First-principles data

Q: What does DFT-PBE give for tetragonal AuFe2SrGe (P4/nmm)?
A: The mean atomic volume is 19 A^3/atom.

Task: estimate the HSE06@PBE result for LaLuAl2O6 (R32) (-1% uniaxial strain along [0001]).
Answer: calculated VBM–CBM gap 7.2 eV